Calculated properties

HfCrN (P4/nmm, #129) / PBEsol+DMFT / largest persistent d-electron local moment in the paramagnet 0.348 μ_B / maximum instantaneous local moment of a d shell 2.016 μ_B / quasiparticle mass enhancement 1/Z 1.390
ZrV2Ga4 (I4/mmm, #139) / PBEsol+DMFT / largest persistent d-electron local moment in the paramagnet 0.227 μ_B / maximum instantaneous local moment of a d shell 1.905 μ_B / quasiparticle mass enhancement 1/Z 1.233
MnCo5P (P4/mmm) / PBEsol+DMFT / largest persistent d-electron local moment in the paramagnet 1.331 μ_B / maximum instantaneous local moment of a d shell 2.418 μ_B / quasiparticle mass enhancement 1/Z 1.969
LaMnGa (P4/nmm, #129) / PBEsol+DMFT (remark: not the ground state) / largest persistent d-electron local moment in the paramagnet 3.002 μ_B / maximum instantaneous local moment of a d shell 3.309 μ_B
CoAuAg2 (R3m) / PBEsol+DMFT / largest persistent d-electron local moment in the paramagnet 1.712 μ_B / maximum instantaneous local moment of a d shell 1.897 μ_B
Mg2NbO3 (C2/m, #12) / PBEsol+DMFT / largest persistent d-electron local moment in the paramagnet 0.084 μ_B / maximum instantaneous local moment of a d shell 1.534 μ_B / quasiparticle mass enhancement 1/Z 1.146
Mg4Mn4Sn2SiGe (Imm2) / PBEsol+DMFT / largest persistent d-electron local moment in the paramagnet 3.169 μ_B / maximum instantaneous local moment of a d shell 3.394 μ_B
layered LiMoO2 (R-3m, #166) / PBEsol+DMFT / largest persistent d-electron local moment in the paramagnet 0.136 μ_B / maximum instantaneous local moment of a d shell 1.622 μ_B / quasiparticle mass enhancement 1/Z 1.157